DFT results

* Cs4PbCl6 (R-3c): r²SCAN+rVV10 mean atomic volume 37.0 A^3/atom
* LaNiPdGa (P6̄m2): r²SCAN mean atomic volume 19.5 A^3/atom
* AgGa₃ (Pmm2): r²SCAN mean atomic volume 17.9 A^3/atom
* SrMg₂Pt₃ (P6/mmm): r²SCAN mean atomic volume 19.4 A^3/atom